Calculated properties

r²SCAN+rVV10 gives non-crystalline As–Se–S (18 at.% As, 43 at.% Se and 39 at.% S) (remark: a learned potential made the glass) a density of 3.47 g/cc. r²SCAN+rVV10 predicts that amorphous Si93Ca7 oxynitride with 51% N (remark: a learned potential made the glass) has a density of 2.70 g/cc. r²SCAN+rVV10 predicts that non-crystalline SnAlGeOx (Sn:Al:Ge = 61:23:16) (remark: a learned potential made the glass) has a density of 5.788 g/cc, a Young's modulus of elasticity of 132.404 GPa, a mean cation coordination number of 5.543, a mean bond length ⟨d⟩ of 1.989 Å and a formation energy per atom (E_form) of -2.021 eV per atom. r²SCAN+rVV10 predicts that amorphous Si63Ca37 oxynitride with 36% N (remark: a learned potential made the glass) has a density of 2.861 g/cc, a Young's modulus of elasticity of 108.155 GPa, a mean cation coordination number of 4.744, a mean bond length ⟨d⟩ of 2.033 Å and a formation energy per atom (E_form) of -2.443 eV per atom. r²SCAN+rVV10 gives non-crystalline In-Sn-O (cation ratio In:Sn = 74:26) (remark: a learned potential made the glass) a density of 6.80 g/cc. r²SCAN+rVV10 predicts that non-crystalline Ge–Te–Se (19 at.% Ge, 73 at.% Te and 8 at.% Se) (remark: a learned potential made the glass) has a density of 5.307 g/cc, a Young's modulus of elasticity of 16.938 GPa, a mean coordination of 2.480, a mean bond length ⟨d⟩ of 2.677 Å and a formation energy per atom (E_form) of 0.049 eV per atom. DFT (r2SCAN) predicts that a-Fe–Zr–B–P (65 at.% Fe, 5 at.% Zr, 17 at.% B and 13 at.% P) (remark: a learned potential made the glass) has a density of 6.93 g/cc. DFT (r2SCAN) predicts that non-crystalline Ti–Zr–N (42 at.% Ti, 22 at.% Zr and 36 at.% N) (remark: a learned potential made the glass) has a density of 5.42 g/cc. r²SCAN+rVV10 predicts that amorphous Ga7Te78Se15 (remark: a learned potential made the glass) has a density of 5.482 g/cc, a Young's modulus of elasticity of 18.679 GPa, a mean coordination of 2.377, a mean bond length ⟨d⟩ of 2.726 Å and a formation energy per atom (E_form) of 0.010 eV per atom. DFT (r2SCAN) predicts that amorphous W64N36 (remark: a learned potential made the glass) has a density of 15.5 g/cc. r²SCAN+rVV10 predicts that non-crystalline HfNbZrOx (Hf:Nb:Zr = 48:31:21) (remark: a learned potential made the glass) has a density of 6.872 g/cc, a Young's modulus of elasticity of 123.206 GPa, a mean cation coordination number of 6.240, a mean bond length ⟨d⟩ of 2.075 Å and a formation energy per atom (E_form) of -3.406 eV per atom. r²SCAN+rVV10 gives non-crystalline HfAlYZrOx (Hf:Al:Y:Zr = 38:29:26:7) (remark: a learned potential made the glass) a density of 6.476 g/cc, a Young's modulus of elasticity of 132.853 GPa, a mean cation coordination number of 5.904, a mean bond length ⟨d⟩ of 2.101 Å and a formation energy per atom (E_form) of -3.630 eV per atom.